First-principles data

1. GaN(0001) with an overlayer of Al2O3, O atom (bonded to 3 Al at 1.77 to 1.99 Å; 2.5 Å from the defect's centre; 4.2 Å into the amorphous Al2O3 from the interface at the N face (000-1) of GaN) at interstitial H (charge -1; 4.2 Å into the amorphous Al2O3 from the interface at the Ga face (0001) of GaN) in a stack: PBEsol ΔSCF on HSE06 geometries (remark: atoms' shifts narrowly missed their lab check; one small model of the interface; the glass has partly ordered) O 1s core-level shift with respect to the mean binding energy in the interior of a-Al2O3 without the defect -1.01 eV, initial-state component of the O 1s binding-energy shift, referenced to the average peak position inside the pristine a-Al2O3 -0.80 eV, screening contribution to the O 1s binding-energy shift with respect to the average inside the a-Al2O3 without the defect -0.21 eV
2. interstitial oxygen near the interface between amorphous HfO2 and the underlying amorphous InGa3Zn2O8, distance to interface 1 = 3.1 Å, in a-HfO2, local coordination 1 Hf + 2 O at q = +2, 4 Hf at q = -2: r²SCAN (remark: one site in one model; the defect moves or rebonds away from this site; its depth differs with its charge; the same calculation in HSE06 missed its lab check) effective correlation energy U_eff at charge state +1 0.33 eV